[HSE06] c-BAs, manganese replacing boron, in its lowest form at each charge (remark: not checked against measurements): lowest principal value of the elastic dipole (positive if it expands the crystal) (charge 0) = 8.4 eV, middle principal value of the elastic dipole (positive if it expands the crystal) (charge 0) = 18.9 eV, highest principal value of the elastic dipole (positive if it expands the crystal) (charge 0) = 19.1 eV
[HSE06] interstitial O near the interface of Si4O5N2 on Si(001), 0.1 Å into the amorphous Si4O5N2 from interface 1, bonded to 2 Si at charge 0, bonded to 2 Si at charge -2 (remark: one site in one model; its rebonding leaves an atom further out short of a bond): net spin moment (charge state -2) = 0.00 μB, length of the O atom's shortest bond, to Si (charge state -2) = 1.660 Å, intrinsic atomic orbital (IAO) charge of the O atom (charge state -2) = -0.93 e
[LAK on r2SCAN geometries] a-Ga2O3, Ga atom (bonded to 5 O; 3.22 Å from the defect) at interstitial H (charge -1; as H on metal; nearest metals Ga at 1.5 Å, Ga at 2.2 Å, Ga at 2.7 Å, Ga at 2.8 Å and Ga at 2.9 Å) (remark: such values missed their lab check; a learned potential made the glass; usually not the lowest form at this charge): quadrupole coupling C_Q of ⁷¹Ga = -13.2 MHz
[harmonic transition-state theory on r2SCAN+rVV10//rev-vdW-DF2] reaction Rh(MeCp)(chd)* → Rh(cyclo[C(CH2)CHCHCHCH])(chd)* + H* on Rh(111) precovered with 7.6 CO per nm², 1.57 nm² cell, chd: 1,3-cyclohexadiene (remark: the same calculation in rev-vdW-DF2 missed its lab check on clean surfaces' barriers; any barrier to entering the layer is left out; the slab's lower magnetic state isn't used; may be too fast, as any rise to the separated fragments isn't counted): log10 of the reaction probability per collision from the gas (300 °C, if the layer doesn't block it) = 0.0
[r2SCAN+rVV10] clean Mo(110), band of the bend of CH bonded to two C and two Mo (mixed with the C-C stretch of CH bonded to two C and two Mo; C-C stretch of CH bonded to two C and Mo; the 2nd highest in wavenumber of 7 such; one mode per cell) at the reacting site before the step C5H5* → C5H4* + H* (earlier: Cp is adsorbed alone), 1.1 nm² cell: share of the named motion in the band = 52 %
[HSE06] N_O near the a-Al2O3/a-InGa3Zn2O8 interface, 0.2 Å into the amorphous InGa3Zn2O8 from interface 1, at a site bonded to 1 Al + 1 Ga + 1 Zn (remark: one site in one model; its depth differs with its charge): net spin moment (charge state +5) = 0.00 μB, length of the N atom's shortest bond, to O (charge state +5) = 1.080 Å, intrinsic atomic orbital (IAO) charge of the N atom (charge state +5) = 0.40 e
[HSE06] lanthanum and gadolinium co-doped monoclinic Hf0.5Zr0.5O2 (P21/c) on 6.25% and 6.25% of cation sites respectively, with 3.12% of O sites vacant for charge compensation, stress-free, one quasi-random Hf14Zr14La2Gd2O62 cell: mean static permittivity (at fixed strain) = 19.5, lowest principal static permittivity (at fixed strain) = 16.9, middle principal static permittivity (at fixed strain) = 20.2, highest principal static permittivity (at fixed strain) = 21.3
[HSE06 ΔSCF on r2SCAN+rVV10 geometries] amorphous HfO2 with 6.7 F per nm², F atom (bonded to Hf of the surface) of intact adsorbed ClF3, coverage 0.84 per nm² (remark: its lab check passed, but had no case like this; one small patch, and a learned potential made the glass; the surface is metastable, as it has a lower form; partly dissociated, with a bond stretched by over 18%; at best metastable, as a reacted form is lower): core-level F 1s binding energy (from the vacuum level of the adsorbate-free surface, calibrated to one measured line) = 689.54 eV